Simulation summary

At the PET-MAD-S 1.6 (machine-learned potential) level, HfZrN2 (P4/nmm) (-2.4% biaxial strain in the (110) plane) shows a ΔE vs. the undeformed cell of 25.80 meV per atom and a mean in-plane stress σ$_∥$ (positive = tensile) of -15.49 GPa. At the r2SCAN meta-GGA level, Ru2GeSi (P21) (-0.75% uniaxial strain along [010]) shows a ΔE vs. the undeformed cell of 0.438 meV per atom and an axial stress under uniaxial loading (tensile positive) of -1.386 GPa. According to PET-OMat-S (machine-learned potential), trigonal Mn$_6$SSe$_4$Te (P3m1) has a lowest optical-branch frequency at the BZ center (negative for an imaginary mode) of 16.08 cm^-1. At the DFT (PBE) level, cubic Pb$_4$Se$_3$S (Pm$\bar{3}$m) shows a directional harmonic mean hole mass ⟨1/m$_h$*⟩⁻¹ of 0.120 m_0. According to LAK, CePtGa3 (I-4m2) has a largest local spin magnetic moment μ$_{spin}$ of 0.910 μ_B. At the rev-vdW-DF2 level, trigonal GaInSc$_2$O$_6$ (P$\bar{3}$m1) (-0.8% (0001) biaxial strain) shows a directional harmonic mean hole mass ⟨1/m$_h$*⟩⁻¹ of 0.742 m_0. According to EAM (force field), tetragonal Ni$_2$Pd (I4/mmm) has a lowest optical-branch frequency at the BZ center (negative for an imaginary mode) of 133.1 cm^-1. According to r2SCAN meta-GGA, hcp Lu has a lowest optical-branch frequency at the BZ center (negative for an imaginary mode) of 72.50 cm^-1. According to r2SCAN meta-GGA, orthorhombic MoW (Cmmm) (+2.4% (100) biaxial strain) has a volume per atom of 16.3 Å³ per atom. At the HSE06 hybrid DFT level, an ultrathin sheet of SnTiZrSe$_6$ shows a calculated lowest direct bandgap of 1.304 eV. At the DFT-LDA level, monoclinic As$_4$S$_3$Te$_3$ (C2/m) (remark: doubtful: it includes the strain energy of another functional's geometry) shows a ΔH$_f$ of -0.06 eV per atom. As measured, GaN (F-43m) has a band gap of 3.23 eV (β, 300 K, direct). According to DFT (PBE), zinc-blende GaN (F-43m) has a calculated E$_g$ of 1.78 eV. At the DFT (PBEsol) level, monoclinic Al$_4$YScN$_6$ (Cm) shows a volume per atom of 11.9 Å³ per atom. At the DFT (PBE) level, rhombohedral SnPbSeTe (R3m) (-1.2% (0001) biaxial strain) shows a ΔE vs. the undeformed cell of 1.832 meV per atom and a mean in-plane stress σ$_∥$ (positive = tensile) of -0.796 GPa. According to PBE0, tetragonal TiZrPb$_2$O$_6$ (P4/mmm) (fixed Ba$_2$ZrTiO$_6$ cell) has a calculated E$_g$ of 4.02 eV. At the PBE+U level, Gd2La2Ni3O10 (I4/mmm) shows a largest local spin magnetic moment μ$_{spin}$ of 6.850 μ_B.